DFT results

tin disulfide [P42/nmc, No. 137] / PBEsol, with HSE06's band energies / ρ_acoustic/ρ_total for holes, to the nearest 5% 10 % / momentum relaxation time τm for holes 4 fs / hole mobility μh along the tetragonal, trigonal or hexagonal c axis 2 cm²/(V s) / hole mobility along the highest-mobility axis (full matrix elements) 6 cm²/(V s) / thermopower magnitude at a hole density of 10¹⁸ cm⁻³ from the same model 690 μV/K / hole density-of-states effective mass (HSE06 bands) 7.39 mₑ
MgIn2O4 [Imma] / r2SCAN+rVV10 / ε(0) 10.0
silver indium selenide (AgIn5Se8) [P-42m, No. 111] / AMSET without the carriers' screening of phonons (r2SCAN's bands fitted to HSE06's, with spin-orbit coupling) / μe (AMSET, 600 K) 106 cm²/(V s) / AMSET power factor at 600 K and optimal electron doping 3.9 μW/(cm K²) / AMSET-predicted Seebeck coefficient α at 600 K for 10¹⁹ cm⁻³ electron doping -166 μV/K / peak n-type ZT at 600 K with an assumed lattice thermal conductivity 0.20 / electron mobility μe at 600 K along the second-highest-mobility axis (AMSET) 111 cm²/(V s) / inverse electron lifetime due to polar phonons in the impurity-free crystal at 600 K 94.8 per ps
barium silver oxide (BaAgO2) [P4/mmm, No. 123] / phonons alone in PBEsol, at 300 K / electronic mean free path ℓ at T = 300 K 13.2 nm
intermetallic PtAu [P4/mmm, No. 123], (102)-oriented surface / r2SCAN meta-GGA / workfunction 5.47 eV
lanthanum gold oxide (LaAuO2) [P63/mmc, No. 194] / HSE06 hybrid DFT / calculated electronic band gap 3.74 eV
cesium manganese vanadium fluoride (CsMnVF6) [Imma, No. 74] / r2SCAN+U / net magnetization 0.00 μB per atom
Hf2Zr2C3O [R-3m] / r2SCAN meta-GGA / density ρ 9.76 g/cc / energy relative to the most stable decomposition products 36 meV/atom / D(EF) 0.29 per eV per atom